The (110) face of tetragonal Cu4Zr3Sc (space group P4/mmm) (d_slab = 4.5 Å) was studied in SevenNet-0 (machine-learned potential), where its surface energy per unit area equals 1.43 J/m2.

A neutral vacancy on the iron sublattice (next to 4 Fe, 4 Ni and 4 Pt) in tetragonal Ni2PtFe2Mn (space group P4mm) (54-site supercell, all Δμ = 0 relative to the elemental phases) was studied in vdW-DF2 (remark: not the ground state; doubtful: it includes the strain energy of another functional's geometry), where its energy of formation equals 0.61 eV.

A slab model of the (11-20) surface of RhTiGe (ca. 9 Å thick, in the ordered crystal's own setting, outermost Rh sites occupied by Co) was studied in DFT (PBEsol), where its work function Φ equals 4.47 eV.

The (100) face of Gd2S3-type scandium oxide (d_slab = 11.2 Å) was studied in r2SCAN+rVV10, where its IP equals 6.96 eV.

Within MS0, ScInGaAl2N5 (space group C2221) is found to have a calculated bandgap of 2.58 eV.

Within DFT-LDA, the (110) surface of tetragonal GeP (space group I4mm) (10.0 Å film) (remark: doubtful: it includes the strain energy of another functional's geometry) is found to have a surface energy per unit area of 0.72 J/m2.

Within r2SCAN+D3(BJ), the (100) face of tetragonal CuMgCa (space group P4/nmm) (d_slab = 12.7 Å) is found to have a near-Fermi-level density of states (DOS, window half-width ≈ 0.2 eV) of 0.559 states/eV per atom.

Within SevenNet-l3i5 (machine-learned potential), a neutral Ga vacancy (site 1 of 5) in Y3AgGa12 (space group P4/mmm) (32-atom cell, from the pure elements) is found to have an energy of formation of 0.63 eV.

Within r2SCAN+rVV10, W substituting for Al (4-fold site) in Ca2Al2O5 (space group Ima2) (1 in 8) is found to have a net spin magnetisation per cell of 1 μB and a largest local magnetic moment (spin contribution) of 0.399 μB.

Substitutional indium on the platinum site (site 3 of 3) in trigonal Pt3VSe5Te3 (space group P3m1) (substituted fraction x = 1/9) was studied in r2SCAN+D3(BJ), where its energy of substitution equals 0.53 eV.

Substitutional silver on the copper site in rhombohedral AlCu2IrSc4 (space group R-3m) (substituted fraction x = 1/8) was studied in HISS, where its near-Fermi-level density of states (DOS, window half-width ≈ 0.4 eV) equals 0.453 states/eV per atom.

rhombohedral Ga2Fe3 (space group R-3m) was studied in DFT (PBEsol) (remark: without LO-TO splitting), where its ω_max(Γ) equals 316 cm⁻¹.